According to RPBE at r2SCAN's lattice, C on Si's site next to Sn on Si's site in diamond cubic Si (Fd-3m) (charge 0, C3v symmetry, local vibrational mode: the highest of 2, 2-fold degenerate) has a harmonic wavenumber (64-site cell, one k-point) of 629 cm-1.